1T-titanium disulfide, V(Ti)[0] center, +1.5% biaxial (0001) strain, 27-atom supercell, Ti-rich conditions by SevenNet-l3i5 (machine-learned potential) (remark: doubtful: it includes the strain energy of another functional's geometry) -> E_f 6.21 eV
KSn2AsBr2 (P-6m2), neutral As antisite on the Br site, 24-atom cell, from the pure elements by PET-OMat-S (machine-learned potential) -> E_f 2.28 eV